Computed values

crystal; symmetry; theory; remark; result
KAg3ZrS4; #215; LAK; -; heat of formation -1.02 eV/atom
BaFeO6I; P312; PET-OMat-S+D3(BJ) (machine-learned potential); not the ground state; "second-order elastic constant C44 36.00 GPa; Voigt-Reuss-Hill Poisson ratio ν_VRH 0.307; longitudinal wave speed c_L in a polycrystal 5.230 km s⁻¹; polycrystalline shear wave velocity 2.759 km s⁻¹; Debye temperature derived from elastic moduli 369.4 K"